{"compound": "La21Mn8C12Sb7", "space_group": "Fm-3m", "method": "r²SCAN", "interband ε2 at 0.5 eV": 21, "interband ε2 at 0.75 eV": 22, "interband ε2 at 1 eV": 22, "interband ε2 at 1.25 eV": 21, "interband ε2 at 1.5 eV": 13, "interband ε2 at 2 eV": 11}
{"compound": "Ag9Zn2Sn", "space_group": "P4/mmm", "method": "r²SCAN", "interband ε2 at 3 eV": 5.4, "interband ε2 at 5 eV": 4.1}
{"compound": "ScAu4Si2", "space_group": "Cmmm", "method": "r²SCAN", "interband ε2 at 0.5 eV": 63, "interband ε2 at 0.75 eV": 46, "interband ε2 at 1 eV": 31, "interband ε2 at 1.25 eV": 22, "interband ε2 at 1.5 eV": 19, "interband ε2 at 2 eV": 17}
{"compound": "Ca4RhZn", "space_group": "C2/c", "method": "r²SCAN", "interband ε2 at 0.5 eV": 83, "interband ε2 at 0.75 eV": 50, "interband ε2 at 1 eV": 35, "interband ε2 at 1.25 eV": 22, "interband ε2 at 1.5 eV": 17, "interband ε2 at 2 eV": 9.2}
{"compound": "Pt2AgB2", "space_group": "I4/mmm", "method": "r²SCAN", "interband ε2 at 0.5 eV": 11, "interband ε2 at 0.75 eV": 3.3, "interband ε2 at 1 eV": 4.6, "interband ε2 at 1.25 eV": 9.9, "interband ε2 at 1.5 eV": 9.9, "interband ε2 at 2 eV": 16}
{"compound": "Pd3Pt2Au", "space_group": "P4/mmm", "method": "r²SCAN", "interband ε2 at 0.5 eV": 131, "interband ε2 at 0.75 eV": 72, "interband ε2 at 1 eV": 47, "interband ε2 at 1.25 eV": 35, "interband ε2 at 1.5 eV": 28, "interband ε2 at 2 eV": 18}
{"compound": "Y2MnAgC", "space_group": "P4/mmm", "method": "r²SCAN", "interband ε2 at 0.5 eV": 42, "interband ε2 at 0.75 eV": 29, "interband ε2 at 1 eV": 22, "interband ε2 at 1.25 eV": 19, "interband ε2 at 1.5 eV": 12, "interband ε2 at 2 eV": 10}
{"compound": "AuSn3P", "space_group": "P21/m", "method": "r2SCAN+rVV10", "interband ε2 at 0.5 eV": 58, "interband ε2 at 0.75 eV": 48, "interband ε2 at 1 eV": 45, "interband ε2 at 1.25 eV": 35, "interband ε2 at 1.5 eV": 28, "interband ε2 at 2 eV": 23}
{"compound": "SrIrGe", "space_group": "P63/mmc", "method": "r²SCAN", "interband ε2 at 3 eV": 8.4, "interband ε2 at 5 eV": 4.3}
{"compound": "MgAg4Al2", "space_group": "R-3m", "method": "r²SCAN", "interband ε2 at 3 eV": 8.9, "interband ε2 at 5 eV": 2.9}
{"compound": "LaRh2Bi", "space_group": "Pnma", "method": "r²SCAN", "interband ε2 at 0.5 eV": 87, "interband ε2 at 0.75 eV": 56, "interband ε2 at 1 eV": 41, "interband ε2 at 1.25 eV": 33, "interband ε2 at 1.5 eV": 25, "interband ε2 at 2 eV": 14}
{"compound": "MoSi2-type TaNi2", "method": "r²SCAN", "interband ε2 at 3 eV": 37, "interband ε2 at 5 eV": 13}